ErAu2 in I4/mmm / r2SCAN meta-GGA / mean imaginary part of the interband dielectric function from 800 to 2500 nm 11
Heusler Cu2ZrAl in Fm-3m / r2SCAN meta-GGA / mean imaginary part of the interband dielectric function from 800 to 2500 nm 9.2